DFT results

MACE-MPA-0 (machine-learned potential) run on orthorhombic Cs3K2RbS6 [Imm2, orthorhombic] (remark: doubtful: it relaxed to a cell whose proportions differ from the given one's by over 8%) finished: volume per atom = 40.0 Å³/atom